We ran DFT (r2SCAN) on an In atom (bonded to 6 O; 2.91 Å from the defect) at interstitial H (charge -1; as a hydroxyl; nearest metals Ga at 2.5 Å, In at 2.7 Å, In at 2.9 Å, In at 2.9 Å and Zn at 3.0 Å) in amorphous InGaZnO4 (remark: such values missed their lab check, which had only other elements; a learned potential made the glass; it may ionize in a larger cell; metals trap two of the electrons, and in HSE06 such forms are almost never as stable as charge +1; includes a lasting rearrangement of the glass) and found that its quadrupole coupling C_Q of ¹¹⁵In is 305 MHz and its field-gradient asymmetry η is 0.66.